Simulation summary

crystal & case & method & remark & result \\
\hline
gas-phase dissociation CrO2Et2 → Cr(O)Et2 + O & - & ωB97M-V//ωB97X-D3(BJ) & not checked against measurements; unsure, as CCSD(T) disagrees; the double hybrid and the other functionals disagree & bond strength (BDE, 0 K) 4.86 eV \\
gaseous Pt(dmap) & name: (1-dimethylamino-2-propoxo)platinum & ωB97M-V//ωB97X-D3(BJ) & not checked against measurements & AEA (anion rearranges) 1.18 eV \\